Calculated properties

Crystal	Space group	Case	Functional	Result
tetragonal MgPt2Ga intermetallic	No. 123	neutral magnesium on the platinum site, 32-atom supercell	DFT (r2SCAN)	N(E) within ~0.4 eV of EF 0.279 states/eV per atom
tetragonal VCrPd6 intermetallic	No. 123	substitutional silver on the palladium site (next to 4 Cr and 8 Pd), 1 out of 24	SOGGA	N(E) within ~0.4 eV of EF 0.988 states/eV per atom; spin polarisation in the vicinity of the Fermi level 57.71 %; net spin magnetization integrated over the cell 14.96 μ_B; maximum atom-resolved spin moment 3.112 μ_B
Ca3Ir4Si4	I-42m	-	TM	N(E) within ~0.4 eV of EF 0.390 states/eV per atom
monoclinic LaIBr	No. 11	-	rVV10	N(E) within ~0.4 eV of EF 0.762 states/eV per atom; polycrystalline shear modulus in the Voigt-Reuss-Hill approximation 8.20 GPa; polycrystalline Young's modulus (Hill) 21.60 GPa; ν (Hill average) 0.317
Y6As3TeS2	C2/m	neutral Te-on-As antisite (site 1 of 2), 36-atom cell	DFT (r2SCAN)	N(E) within ~0.4 eV of EF 0.340 states/eV per atom
rhombohedral Ba3CaNi intermetallic	No. 166	-	GAM	N(E) within ~0.4 eV of EF 0.939 states/eV per atom
monoclinic Ga3AlN2As2	No. 8	-	HISS	N(E) within ~0.4 eV of EF 0.062 states/eV per atom
C49 TiSi2	Cmcm	neutral Si vacancy (8-fold site), 30-atom cell	DFT-LDA	N(E) within ~0.4 eV of EF 0.336 states/eV per atom
Ca6MgGa	C2/m	Zn substituting for Ga, 1 in 4	hybrid DFT (HSE06)	N(E) within ~0.4 eV of EF 0.676 states/eV per atom
tetragonal CaLa2Pt2 intermetallic	No. 127	-	HISS	N(E) within ~0.4 eV of EF 0.627 states/eV per atom
monoclinic gold tin antimonide Au4Sn2Sb	No. 11	substitutional silver on the gold site (7-fold site), 1 out of 16	optB88-vdW	N(E) within ~0.4 eV of EF 0.422 states/eV per atom
TaNbMo2C2	P3m1	neutral Mo vacancy (site 2 of 2), 24-atom cell	DFT (PBEsol)	N(E) within ~0.4 eV of EF 0.436 states/eV per atom